c-indium oxide, C–Ti complex (C_O–Ti_In), charge +1, on the In site with 6 O at 2.13 to 2.23 Å, atom: C with 1 O at 1.53 Å, 1 Ti at 1.94 Å and 2 In at 2.29 Å, part of the defect; r²SCAN; ground-state Bader charge of C: -0.70 e
elementary step Rh(CH₂CHCH₂)(CO)₂* → Rh(CH₂CCH₂)(CO)₂* + H* on the Rh-precovered (20.2 per nm²) Si-terminated RhSi(011) surface of MnP type, axes b < a < c, periodic surface cell of 1.58 square nanometres; harmonic transition-state theory on r2SCAN+rVV10//rev-vdW-DF2 (remark: the same calculation in rev-vdW-DF2 missed its lab check on clean surfaces' barriers; the surface itself rearranges; may be too fast, as any rise to the separated fragments isn't counted); log10 of the fraction of gas-phase collisions with the surface that lead to reaction at 300 °C: 0.0